Calculated properties

C2Ge2Mo3Ti in P3m1, trigonal was studied in r2SCAN, where its ΔEf equals -0.33 eV per atom. Within PBEsol, IrV7 in I4/mmm, tetragonal is found to have a C33 of 368.5 GPa, a C44 of 65.35 GPa, a Poisson's ratio (Voigt–Reuss–Hill average) of 0.341, an aggregate compressional wave velocity VP of 6.187 km s⁻¹, a vt (polycrystal) of 3.039 km s⁻¹ and a Debye temperature derived from elastic moduli of 432.9 K.